1. N on O's site in amorphous InGaZnO4 (cooled at 3 K/ps), charge +1, as N bonded to an O, with O bonded to Ga at 2.01 Å, In at 2.29 Å, Zn at 2.46 Å, and N bonded to In at 2.10 Å, In at 2.28 Å, In at 2.32 Å: r2SCAN (remark: a learned potential made the glass) length of the O–N bond 1.562 Å, highest harmonic vibrational frequency of the defect atoms (host fixed) 714 cm^-1, AIM charge q(O) of that atom -0.90 e, AIM charge q(N) of that atom -0.90 e